Calculated properties

vanadium aluminum carbide (V$_2$AlC) [P6$_3$/mmc], N trapped at a vacancy of C, N coordinated by 6 V by r2SCAN => d$_{min}$(N-V) 2.00 Å, N offset from the closest perfect-lattice C position (a vacancy) 0.00 Å